Simulation summary

Task: estimate the harmonic transition-state theory on r2SCAN+rVV10//rev-vdW-DF2 result for SiI$_{2}$CH$_{3}$* → CH$_{3}$* + SiI$_{2}$* on Si-terminated tetragonal MoSi$_{2}$(112) (remark: the same calculation in rev-vdW-DF2 missed its lab check on barriers; only an estimate, as no saddle converged).
Answer: log10 k$_{fwd}$ (s⁻¹) at 200 °C 1.1, log10 k$_{fwd}$ (s⁻¹) at 300 °C 3.2 and log10 k$_{fwd}$ (s⁻¹) at 400 °C 4.6